Crystal & Symmetry & Theory & Result \\
\hline
trigonal CoNiCu & #156 & LDA & magnetic moment per atom 0.74 μB/atom \\
tetragonal Cu$_2$GaVSe$_4$ & #82 & PET-OMat-S (machine-learned potential) & wavenumber of the lowest-lying optical phonon at the Brillouin zone centre (negative if imaginary) 58.15 cm-1 \\